Calculated properties

CdCu7 [Fm-3m, No. 225], at 5 GPa; PBEsol; DOS near EF (about ±0.2 eV): 0.306 states/eV per atom
MoCo2NiSi5 [Cm]; PBEsol; DOS near EF (about ±0.2 eV): 0.158 states/eV per atom
FePd3Ag [Cmcm]; HSE06; DOS near EF (about ±0.2 eV): 0.275 states/eV per atom; spin polarization near EF: -21.97 %; maximum local spin moment: 3.667 μB
CuPd2Rh2 [Cmcm, No. 63]; r²SCAN+rVV10; DOS near EF (about ±0.2 eV): 1.522 states/eV per atom
CoInSc2 [P4/mmm, No. 123]; HSE06; DOS near EF (about ±0.2 eV): 0.328 states/eV per atom; spin polarization near EF: -12.42 %; maximum local spin moment: 1.697 μB
BiIn2Ni5 [I4/mmm, No. 139]; r²SCAN; DOS near EF (about ±0.2 eV): 0.657 states/eV per atom
WRu2Zn [Fm-3m]; PBEsol; DOS near EF (about ±0.2 eV): 0.159 states/eV per atom; mean magnitude of the group velocity on the Fermi surface: 4.982 10⁵ m/s; arithmetic mean of the Voigt and Reuss shear moduli: 120.4 GPa; E_Hill: 316.7 GPa; C11: 414.8 GPa; C12: 219.7 GPa
Ag3Cd [P63/mmc, No. 194], -0.75% biaxial strain in the (0001) plane; PBEsol; DOS near EF (about ±0.2 eV): 0.240 states/eV per atom; ΔE vs. the undeformed cell: 0.849 meV/atom; average in-plane stress (tensile positive): -1.147 GPa
Br4Cl2Cs2Ru [I4/mmm, No. 139]; BLYP; DOS near EF (about ±0.2 eV): 0.736 states/eV per atom; spin polarization near EF: -99.97 %; maximum local spin moment: 1.357 μB
Pt5Ta4 [I4/mmm, No. 139]; MS-PBEl; DOS near EF (about ±0.2 eV): 0.950 states/eV per atom
Co2NbTi3 [P4/mmm, No. 123]; HSE06; DOS near EF (about ±0.2 eV): 0.698 states/eV per atom; C11: 206.7 GPa; C12: 207.2 GPa; C13: 136.9 GPa; C33: 239.5 GPa; C44: 81.01 GPa
Ga3SSbTe5 [R3m, No. 160]; MGGAC; DOS near EF (about ±0.2 eV): 0.198 states/eV per atom
AgCoNi [P3m1, No. 156], on the lattice of CoNiCu; PBEsol; DOS near EF (about ±0.2 eV): 1.028 states/eV per atom; mean magnitude of the group velocity on the Fermi surface: 3.071 10⁵ m/s; spin polarization near EF: -69.55 %; maximum local spin moment: 1.496 μB
Ca2Pt2In [C2/c], +1.5% biaxial strain in the (100) plane; PBEsol; DOS near EF (about ±0.2 eV): 0.360 states/eV per atom; ΔE vs. the undeformed cell: 3.410 meV/atom; average in-plane stress (tensile positive): 1.618 GPa
LuPt5 [P6/mmm, No. 191]; SCAN; DOS near EF (about ±0.2 eV): 0.682 states/eV per atom
AgRh7 [Fm-3m, No. 225]; PBEsol; DOS near EF (about ±0.2 eV): 1.563 states/eV per atom; arithmetic mean of the Voigt and Reuss shear moduli: 131.0 GPa; E_Hill: 337.6 GPa; C11: 385.9 GPa; C12: 206.3 GPa; C44: 168.8 GPa
P5TiY4 [I4/m, No. 87]; vdW-DF2; DOS near EF (about ±0.2 eV): 0.326 states/eV per atom
VWB4 [Pmmm], +2% uniaxial strain along [100], other dimensions held; LDA; DOS near EF (about ±0.2 eV): 0.464 states/eV per atom
tetragonal BMo, -4.5% uniaxial strain along [001], other dimensions held; optB88-vdW; DOS near EF (about ±0.2 eV): 0.322 states/eV per atom
AgBaF6 [C2/m, No. 12]; r²SCAN; DOS near EF (about ±0.2 eV): 0.403 states/eV per atom
BaO6SnV2 [P4/mmm, No. 123]; r²SCAN-L; DOS near EF (about ±0.2 eV): 0.355 states/eV per atom; spin polarization near EF: 87.13 %; maximum local spin moment: 1.029 μB
ReSe4V [Cm, No. 8], at 4 GPa; r²SCAN+D3(BJ); DOS near EF (about ±0.2 eV): 0.335 states/eV per atom
TiC [P-6m2]; rSCAN; DOS near EF (about ±0.2 eV): 0.175 states/eV per atom; mean magnitude of the group velocity on the Fermi surface: 2.554 10⁵ m/s
AlB2N2P [Imm2]; HSE06; DOS near EF (about ±0.2 eV): 0.100 states/eV per atom
P3Y2Zr [P-3m1, No. 164]; HSE06; DOS near EF (about ±0.2 eV): 0.219 states/eV per atom
Mo2TiV5 [I4/mmm, No. 139]; r²SCAN+rVV10; DOS near EF (about ±0.2 eV): 1.488 states/eV per atom
Ni3Ti [Fm-3m, No. 225]; v2-sregTM; DOS near EF (about ±0.2 eV): 0.846 states/eV per atom; mean magnitude of the group velocity on the Fermi surface: 2.527 10⁵ m/s
Fe4SiTi3 [Im-3m, No. 229]; mBEEF; DOS near EF (about ±0.2 eV): 0.094 states/eV per atom
delafossite CoO2Pd; SCAN; DOS near EF (about ±0.2 eV): 0.119 states/eV per atom
AlBi5Hg2 [Cm, No. 8]; BEEF-vdW; DOS near EF (about ±0.2 eV): 0.424 states/eV per atom
AuCuIn2Si4 [P3m1, No. 156]; LDA (remark: doubtful); DOS near EF (about ±0.2 eV): 0.431 states/eV per atom
BiF6V [R-3, No. 148], on the lattice of BiCrF6; WC (remark: doubtful: it relaxed to a cell whose proportions differ from the given one's by over 8%); DOS near EF (about ±0.2 eV): 0.871 states/eV per atom; spin polarization near EF: 100 %; maximum local spin moment: 1.804 μB